Computed values

A Ga atom (with a share of the trapped electrons; neighbours O at 1.86, 1.93 and 1.95 Å; nearest metal Ga at 2.50 Å; 1.68 Å from the defect) at an O vacancy (charge 0; the missing O was bonded to 2 Ga and 1 Zn; nearest metals Ga at 1.3 Å, Ga at 1.7 Å, Zn at 2.3 Å, Ga at 3.1 Å and Zn at 3.1 Å) in amorphous multicomponent oxide with In, Ga and Zn cations in a mole ratio of 1:3:6 was studied in LAK ΔSCF on r2SCAN geometries (remark: not checked against measurements; a learned potential made the glass), where its core-electron binding energy shift ΔCEBE of Ga 2p from the Ga mean in the defect-free film equals -0.33 eV. Within r2SCAN+rVV10, one Kr atom in a-SiCN:H (39 at.% H, Si₃₆N₂₂C₂₈H₅₄) (most stable site in a single supercell, center 2.71 Å from the nearest unperturbed host atom, shortest guest–host distance d(Kr–H) = 2.75 Å, static) (remark: the glass is a bond-switching model) is found to have a QTAIM charge of Kr of 0.00 e, a maximum host-atom displacement of 0.07 Å and a glass deformation energy E_def of 0.01 eV. Within HISS, a Ga vacancy with added 2 H near the interface of amorphous SiO2 on amorphous InGaZnO4 (2.6 Å into the amorphous InGaZnO4 from interface 1) (remark: one site in one model; a metastable level in HSE06; includes a wider rearrangement of the stack; the same calculation in HSE06 missed its lab check) is found to have a +3/+2 CTL referenced to the VBM of amorphous InGaZnO₄ of 1.83 eV. A Ga atom (bonded to 4 O at 1.82 to 1.89 Å) in amorphous InGaZnO4 (defect-free, quenched sample 7) was studied in LAK on r2SCAN geometries (remark: such values missed their lab check; a learned potential made the glass; the sign means little, as η is near 1), where its quadrupole interaction constant C_Q of the ⁷¹Ga nucleus equals 9.3 MHz. The reaction Mg-O + H2O → Mg-OH + H-O of one molecule with one Mg-O bond in amorphous phase of MgAl₂O₄ (at one 2.05 Å bond picked as typical, with the attacked Mg bonded to 5 O, and the leaving O to 3 Al and 1 Mg at angles of 96°, 111° and 114° to the bond, with the molecule beside it, before it reacts) was studied in r2SCAN+rVV10 (remark: a learned potential made the glass; other bonds change too), where its distance between the attacked Mg and the leaving O equals 2.18 Å, its Mg(attacked)–O(molecule) distance equals 2.75 Å, its distance between the O of the molecule and the transferred H equals 1.08 Å and its O(leaving)–H(transferred) distance equals 1.34 Å. aqueous [SiO2(C2H3O2)(OH)]²⁻ (tetrahedral, singlet, ligand bound by 1 carboxyl O; ligand, in any protonation state: acetate) was studied in B3LYP-D4/C-PCM with no outer waters, where its Si–O(carboxyl) distance equals 1.784 Å, its Si–O_oxo distance equals 1.585 Å and its Si–O(hydroxo) bond length equals 1.694 Å. Within PBEsol on rescaled r2SCAN geometries (VASP), P_Ge at the (111) extrinsic stacking fault in cubic Ge in Fd3̄m (charge state 0, with its electron or hole retained, as under heavy doping) (remark: not checked against measurements) is found to have a ΔE_seg (site adjacent to the fault plane, nearest position, negative = segregation favored) of -0.004 eV and an E_seg at the most stable site near the fault, negative for binding of -0.026 eV. Gallium replacing carbon (Ga_C) in 3C-SiC (net charge: +2, unpaired electrons: 3, free-carrier scattering omitted) was studied in PBEsol (partly with r2SCAN force constants) + T-matrix and Boltzmann transport (remark: the same calculation in r2SCAN missed its lab check on dopants that give free carriers; the defect's scattering is probably a little low; leaves out scattering by the defect's spin or reorientation; may not be converged in the phonon mesh; from a small supercell, whose images affect the defect strongly), where its threshold defect concentration (10% decrease in lattice thermal conductivity κ_lat, 300 K) equals 2.1e+18 cm⁻³ and its threshold defect concentration (50% decrease in lattice thermal conductivity κ_lat, 300 K) equals 5.1e+19 cm⁻³. W-for-Ti substitution in amorphous TiN (unweighted average over sites) was studied in PBEsol on r2SCAN geometries (remark: not checked against measurements; a learned potential made the glass), where its substitution energy relative to bulk W and bulk Ti equals 2.49 eV. a free-standing (-101) film of 8 cation layers cut from monoclinic (P21/c) HfO2 (with 2 × (O replaced by 2 F) on each face per 35 Å² cell) was studied in r2SCAN+rVV10 (remark: not checked against measurements), where its distance between cation planes 1 and 2, counting inward from the surface (average of top and bottom faces) equals 1.974 Å, its distance between cation planes 2 and 3, counting inward from the surface (average of top and bottom faces) equals 1.986 Å, its distance between cation planes 3 and 4, counting inward from the surface (average of top and bottom faces) equals 1.970 Å and its distance between cation planes 4 and 5, counting inward from the surface (average of top and bottom faces) equals 1.978 Å. the aqueous cleavage of the Si-N bond of SiF3-NHSiH3 (a cluster model of silicon nitride) by NH3 (3 further explicit waters, etchant at 1 mol/L, associative path) was studied in ωB97M-V/C-PCM//B3LYP-D4 (remark: this method missed its lab check; the change with temperature is unreliable; ωB97M-V's Si-N barriers are far below those from measured etch rates), where its base-10 logarithm of the per-bond Eyring rate in s⁻¹ at 80 °C and an etchant concentration of 1 mol L⁻¹ equals 4.0. Within r2SCAN-D4//ωB97X-D3(BJ), the gas-phase dissociative ionization e⁻ + MoMeF5 → MoMeF4 + F⁺ + 2 e⁻ (remark: not checked against measurements) is found to have a thermochemical onset at 0 K of 21.16 eV. a shorted capacitor of polar (Pca21) ZrO2 (001) between Ta-ended TaC(111) electrodes (8 cation planes thick, rock-salt TaC strained to fit the film, abrupt single-domain model, polarization counted from cubic fluorite, at the interface that the polarization points toward) was studied in r2SCAN+rVV10 (remark: not checked against measurements), where its out-of-plane separation Δz between the film's outermost cations and the electrode's terminating plane equals 2.63 Å, its out-of-plane buckling of the electrode's atomic layer adjacent to the film equals 0.20 Å, its QTAIM charge per unit area on the closer half of the electrode equals 1.08 e/nm², its mean Bader charge on the outermost oxygen atoms of the film equals -1.34 e and its maximum protrusion of film oxygen beyond the film's outermost cations equals 0.95 Å. Within r2SCAN + T-matrix and Boltzmann transport, an interstitial hydrogen atom (Hᵢ) in cubic BN in F4̄3m (charge state +1, free-carrier scattering neglected, defect concentration 1 × 10²⁰ cm⁻³, T = 300 K, RTA) (remark: this method missed its lab check on dopants that give free carriers; the defect's scattering is probably a little low; rough, as an atom is too loosely held to be harmonic) is found to have a frequency up to which the spectral thermal conductivity integrates to 50% of κ_lat of 7.5 THz and a phonon mean free path ℓ at which the normalised accumulated κ is 50% of 190 nm. a single gas-phase pair of neutral N and Cl atoms (energies in the center-of-mass system, classical scattering by the repulsive branch of the lowest state identified) was studied in scalar-relativistic CCSD(T) (remark: not checked against measurements), where its diffusion cross-section Q⁽¹⁾ at E = 100 eV equals 2.01 Å², its diffusion cross-section Q⁽¹⁾ at E = 300 eV equals 1.14 Å², its diffusion cross-section Q⁽¹⁾ at E = 1000 eV equals 0.465 Å² and its diffusion cross-section Q⁽¹⁾ at E = 3000 eV equals 0.182 Å². Within HISS, a near-interface Si dangling bond with Si-Ge, Si-O and Si-Si back bonds in the stack of SiO₂ on Si₀.₅Ge₀.₅(001) biaxially strained to match Si (distance from interface 2 into the Si₀.₅Ge₀.₅: 0.7 Å) (remark: one site in one model; shallow levels aren't counted) is found to have an equilibrium charge state with EF = E_VBM of Si₀.₅Ge₀.₅ of 1 e and a favored charge state under n-type-limit conditions, EF = EC of Si₀.₅Ge₀.₅ of 0.00 e. A C atom (bonded to 2 H and C, and to 3 Ru of the surface) of intact adsorbed (2,4-dimethylpentadienyl)(ethylcyclopentadienyl)ruthenium on clean (0001) surface of ruthenium (at a coverage of 0.99/nm²) was studied in PBEsol ΔSCF on r2SCAN+rVV10 geometries (remark: its lab check passed, but had no case like this; partly dissociated, with a bond stretched by over 18%), where its C 1s binding energy (referenced to the Fermi level, calibrated to one measured line) equals 284.92 eV. Within optB88-vdW//rev-vdW-DF2, the reaction SiHN(CH3)2* → SiN(CH3)2* + H* on Si-terminated IrSi(011) (axes b < a < c) (remark: the same calculation in rev-vdW-DF2 missed its lab check; the saddle has no imaginary mode on a rigid slab) is found to have an activation energy from the adsorbed reactant of 1.07 eV. Within r2SCAN+rVV10, (Sc, Ta) co-doped TiO₂ in the α-PbO₂ structure (2 Sc and 2 Ta on Ti sites per 8 f.u.) (most stable configuration found, fully relaxed cell) (remark: this method missed its lab check; these methods wrongly put other TiO2 phases below rutile; the α-PbO2-type cell's phonons weren't tested) is found to have a ΔE vs. rutile of -69.4 meV per formula unit. Within PBE0-D3(BJ)//ωB97X-D3(BJ), the gas-phase dissociative electron attachment e⁻ + SiH(NH2)3 → Si(NH2)3⁻ + H (remark: not checked against measurements) is found to have a thermochemical onset at 0 K of 3.22 eV. Within scalar-relativistic ωB97M-V, an isolated pair of neutral Sn and Lu atoms (lowest electronic state found, relative to the separate atoms) (remark: not checked against measurements) is found to have a potential energy of interaction with the atoms 0.9 Å apart of 422.8 eV, a potential energy of interaction with the atoms 1 Å apart of 267.7 eV, a potential energy of interaction with the atoms 1.1 Å apart of 174.7 eV, a potential energy of interaction with the atoms 1.2 Å apart of 116.0 eV, a potential energy of interaction with the atoms 1.3 Å apart of 77.42 eV and a potential energy of interaction with the atoms 1.4 Å apart of 51.67 eV. Within DD-PBE0 on HSE06 geometries, the complex formed by a silicon monovacancy and fluorine replacing oxygen (V_Si–F_O) in sinoite (Si₂N₂O) (charge -2, spin 1/2, about C1 symmetry, nucleus: Si with 1 O at 1.63 Å and 3 N at 1.68 to 1.76 Å, 1.68 Å from the atom with the most spin, mean of 2 alike) (remark: the isotropic part lacks core polarization) is found to have a ²⁹Si a_iso of 33.6 MHz and an A_dip(²⁹Si) (A∥ = A_iso + 2A_dip) of -2.53 MHz. Within rev-vdW-DF2, the reaction Ti(N(CH3)2)(NH3)* → Ti(N(CH3)2)(NH2)* + H* on N/Ti-terminated TiN(100) (remark: the barrier may be too low, as DFT didn't follow the whole path) is found to have a N-H separation at the saddle point for the dissociating bond of 1.32 Å, a magnitude of the imaginary frequency at the transition state in the rigid-slab approximation of 1177 1/cm, a Bader charge on the adsorbate in the transition state (net) of 0.24 e and a ZPE(TS) − ZPE(reactant state) of -0.16 eV. Tetrakis(dimethylamido)hafnium adsorbed on a full inhibitor layer of trimethoxy(propyl)silane (bound by Si(nPr)(OMe)3 + H* → SiC5H13O2* + CH4O; 2.0 per nm²), less one molecule per cell, on amorphous WO3 with 4.1 OH per nm² (a model of tungsten's native oxide) (1.46 nm² cell) was studied in HSE06-D3(BJ)//r2SCAN+rVV10 (remark: not checked against measurements; one patch of a glass that a learned potential made), where its energy of molecular adsorption, with negative values meaning bound equals -1.13 eV.